SrPd2Ge2 (space group I4/mmm) / MS2 / density of states within about 0.4 eV of the Fermi energy: 0.535 states/eV per atom
LiNiP2O7 (space group C2), neutral vacancy on the O sublattice (V_O) (site 3 of 4), supercell size: 33 atoms, reference: pure elements / PBEsol / ΔEf: 1.70 eV
Sn3PbS4 (space group Pm-3m) / r2SCAN (remark: doubtful: the cell and its end members may not have kept one structure) / excess enthalpy over a mechanical mixture of Fm-3m PbS and Fm-3m SnS: 6.653 meV/atom
HfSeS (space group P-3m1) / TPSS / computed energy gap between occupied and unoccupied states: 0.154 eV